DFT results

r²SCAN run on nickel rhodium fluoride (NiRhF₆) (R3̄), neutral V_F, 32-atom simulation cell finished: average displacement of first-nearest-neighbor atoms away from the defect site = 0.093 Å, largest atomic shift in the host crystal = 0.178 Å